First-principles data

Within optB88-vdW//rev-vdW-DF2, the reaction MoCl5* + Si* → MoCl4* + SiCl* on Si-terminated hexagonal MoSi2(10-11) (remark: this method puts whole depositions too far uphill; the surface itself rearranges) is found to have an energy of reaction with all species adsorbed separately of -0.38 eV. the reaction AlH3F* → AlH3* + F* on Ru(0001) was studied in r²SCAN+rVV10//rev-vdW-DF2 (remark: this method puts whole depositions too far uphill), where its energy of reaction with all species adsorbed separately equals 1.95 eV. The reaction EtOH → C2H5O* + H* (by C-H scission; EtOH = ethanol) on clean (0001) surface of cobalt (0.84 nm² supercell) was studied in r²SCAN+rVV10 (remark: not checked against measurements), where its reaction energy from the separated reactants to the adsorbed products equals -0.70 eV. Within rev-vdW-DF2 on r²SCAN+rVV10 geometries, the reaction Al-O + HF → Al-F + H-O of one molecule with one Al-O bond in non-crystalline Al₂SiO₅ (one 1.7 Å bond screened for low saddle-point and product energies, nearest neighbours 4 O for the attacked Al and 2 Al for the leaving O, whose bond angle is 126°) (remark: the same calculation in r2SCAN+rVV10 missed its lab check on reaction energies; a learned potential made the glass; other bonds change too; the search is unsure in glasses with a metal; the molecule falls apart with no barrier; the attacked bond doesn't fully break) is found to have a reaction energy ΔE referenced to the isolated molecule and the bare glass, negative if favorable of -1.87 eV. Within HSE06-D3(BJ)//r²SCAN+rVV10, the reaction H* + H* → H2(g) (recombinative desorption) with one atom from each of two neighbouring top atoms that aren't dimerised (GeH-H and GeH-H) on Ge(001)-(2×1):H (2.56 nm² surface cell) (remark: not checked against measurements) is found to have a reaction energy with products at infinite separation of 0.02 eV, a reaction energy ΔE before by-product desorption, products adsorbed of -0.01 eV and a desorption energy of the gaseous product of 0.02 eV. loss of one Cl atom from adsorbed SiCl₃N(CH₃)₂ to the surface, forming SiCl₂N(CH₃)₂* and Cl*, on Si-terminated Mo₃Si(110) was studied in optB88-vdW//rev-vdW-DF2 (remark: not checked against measurements; an adsorbed state has a lower form, perhaps behind a barrier), where its energy of reaction with all species adsorbed separately equals -1.05 eV. The etch step *Al + *OH + HF(g) + H2O(g) → *Al-F + H2O(g) + H2O(g) (HF turning OH into H2O, with H2O as the proton's relay) on AlN(0001) with 3 OH + 1 H₂O per four top-layer Al atoms, one on each (1.00 nm² surface cell) was studied in RPBE//r²SCAN+rVV10 (remark: not checked against measurements; other bonds change too; the polar slab has an unscreened field; the surface is metastable, as it has a lower form), where its ΔE (separated reactants → separated products) equals -0.54 eV, its ΔE (separated reactants → adsorbed products) equals -0.44 eV and its energy to remove the two co-adsorbed product molecules to the gas phase equals -0.11 eV. Within RPBE//rev-vdW-DF2, Br–H bond scission of HBr* to Br* + H* over the Si termination of tetragonal WSi₂(112) (remark: not checked against measurements) is found to have an energy of reaction with all species adsorbed separately of -1.88 eV.